Simulation summary

Crystal & Space group & Theory & Remark & Result \\
\hline
WMn2O5 & P-1 & r²SCAN+U & - & calculated density 6.50 g/cc; energy above the convex hull of competing phases 13 meV/atom \\
Co3In2P4 & Pm & r²SCAN+rVV10 & the magnetic order is undecided & magnetic moment 0.1 μB/atom \\